Compound  Symmetry  System  Method  Remark  Result  expt.
half-Heusler CoZrSb  -  -  GGA-PBE  -  lattice constant a 6.097 Å; density 7.970 g/cm³; mean distance to the nearest neighbour 2.640 Å; mean distance from Sb to its 4 nearest neighbours 2.640 Å  a = 6.068 Å (MgAgAs type (half-Heusler))
GeSe2 (germanium(IV) selenide)  #122  (110) face, 15.0-Å-thick slab  GGA-PBE  -  electron affinity 4.7 eV  -
zinc-blende gallium mononitride(110) surface  #216  9.5-Å-thick slab  PBE0@PBE  -  electron affinity 3.5 eV  GaN (P63mc): electron affinity 4.1 eV (n-type)
Ti2CN  P4/mmm  (110) surface, 4.2 Å film  GGA-PBE  -  density of states within about 0.2 eV of the Fermi level 0.378 states/eV per atom  -
RhRu3  #187  neutral Ru on the Rh site (Ru_Rh), in the ruthenium-rich limit, using a cell of 36 atoms  SevenNet-0 (machine-learned potential)  -  defect formation energy -0.2 eV  -
Re3MoS4Te4  #160  S-site Cl (Cl_S) (next to 3 Re), 1 out of 8  r²SCAN  -  substitution energy 1.4 eV  -
ScSbSe2Te  R3m  -  PBE+D3(BJ)  -  theoretical smallest direct gap 0.627 eV  -
WN  P63mc  -  GGA-PBEsol  -  lattice constant a 2.887 Å; lattice constant c 6.395 Å; density 14.23 g/cm³; mean distance to the nearest neighbour 1.985 Å; shortest distance between two atoms 1.985 Å  WN (hexagonal, P-6m2): density 15940 kg/m³
In2AsSb  #156  neutral As vacancy (V_As), 36-atom supercell  GGA-PBE  -  theoretical gap between filled and empty levels 0.000 eV  -
NbTaAsP  #44  -  MACE-MPA-0 (machine-learned potential)  -  volume 17 Å³/atom  -
MnCdCl4  #12  freestanding sheet, 2-layer slab  LDA+U  -  mean electron mass 0.42 m_e  -
CoRuGeSi(100) surface  #4  4.6-Å-thick slab  r²SCAN  doubtful  work function 4.5 eV  -
Sn2GeSe6  #148  freestanding sheet, 2-layer slab  HSE  -  electron affinity 5.3 eV  -
fcc titanium  -  neutral Ti interstitial (Ti_i), 27-atom supercell, elemental reference states  revPBE  doubtful: it includes the strain energy of another functional's geometry  defect formation energy 3.7 eV  -
Ga2O3 (gallium sesquioxide)  -  (0001) slab, approx. thickness 9 Å, Y instead of the outermost Ga  HSE06@PBE  -  electron affinity 1.0 eV  -
TiSi (titanium monosilicide)  #65  Si-site Ni (Ni_Si), 1 out of 16  PET-OMat-S (machine-learned potential)  -  substitution energy -0.5 eV  -
rutile CrO2  P42/mnm  (001) surface, 5.8 Å film  r²SCAN  -  electron affinity 5.7 eV  -
Na2KAsO4(100) surface  #121  11.5-Å-thick slab  r2SCAN+D3(BJ)-ATM  -  electron affinity 2.6 eV  -
LaCeCl6  P-6  neutral Kr interstitial, 24-atom cell, from the pure elements  GGA-PBEsol  -  defect formation energy 1.4 eV  -
Sb2STe2  #160  freestanding sheet, 2-layer slab  r2SCAN+rVV10  doubtful  electron affinity 3.9 eV  -
Pt5PdGe3  #38  -  GGA-PBEsol  -  lattice constant a 3.545 Å; lattice constant b 11.56 Å; lattice constant c 6.662 Å; density 15.81 g/cm³; mean distance to the nearest neighbour 2.501 Å; shortest distance between two atoms 2.442 Å  -
α-ScHO2  -  neutral H vacancy (V_H), 32-atom supercell  GGA-PBE  doubtful  largest spin moment on one atom 0.548 μB  -
NiCoGeSi(010) surface  #31  5.3-Å-thick slab  GGA-PBE  -  work function 4.7 eV  -
TiBrCl  #129  -  TPSS  doubtful  hole mass (harmonic mean over directions) 2.926 m_e  -
MoPt2-type Ni2V(100) surface  -  5.0-Å-thick slab  GGA-PBEsol  -  surface energy 3.0 J/m2  -
Ni2CoFe2  #44  -  EAM (force field)  -  bulk modulus 148 GPa  -
Cu2TlTe2  I4/mmm  (100) surface, 3.9 Å film  r²SCAN  -  surface energy 0.2 J/m2  -
BaNbMnAs2  I-4m2  (100) surface, 4.0 Å film  GGA-PBEsol  -  surface energy 1.2 J/m2  -
Al2GeI2  -  Ge-site As (As_Ge) in a sheet, 1 out of 7  GGA-PBE  -  density of states within about 0.4 eV of the Fermi level 0.224 states/eV per atom  -
Ti5Te4  #87  neutral Te on the Ti site (Te_Ti) (12-fold site), in the tellurium-rich limit, using a cell of 27 atoms  GGA-PBE  -  defect formation energy 0.2 eV  -
InGaO3  R3c  -  GGA-PBEsol  -  theoretical widest gap near the Fermi level 1.669 eV; theoretical gap between filled and empty levels 1.669 eV  InGaO3 (β-Ga2O3 type, C2/m): band gap 3.3 eV (approximate)
Al6As5P  #157  -  r²SCAN  -  hole mass (harmonic mean over directions) 0.336 m_e  -